Simulation summary

| formula | case | theory | remark | result |
|---|---|---|---|---|
| Ta at the (10-13)[1-210] symmetric tilt grain boundary in hcp Ru | substituting for Ru, 4.5 solute atoms per nm² | r²SCAN + Landauer transport | this method missed its lab check on pure metals' clean boundaries; may not be converged | segregation-induced change in GB specific resistance 0.179 fΩ m²; area-normalized resistance 0.497 fΩ m²; average probability of electron reflection 46.6 %; Landauer conductance per unit cross-sectional area 0.9378 ×10¹⁵ S/m² |
| underdense amorphous InGaZnO₄ of density 5.24 g/cm³ | O atom (bonded to 1 In, 1 Ga and 1 Zn; 3.32 Å from the defect) at an O vacancy (charge 0; the missing O was bonded to 2 Ga and 1 Zn; nearest metals Ga at 1.6 Å, Ga at 1.7 Å, Zn at 2.6 Å, Ga at 3.3 Å and Zn at 3.5 Å) | r2SCAN meta-GGA | such values missed their lab check; a learned potential made the glass | C_Q (e²qQ/h) of ¹⁷O 5.88 MHz; electric field gradient asymmetry parameter 0.76 |